Calculated properties

- AlB2-type LuB2: GGA-PBEsol Debye temperature (elastic) 633.7 K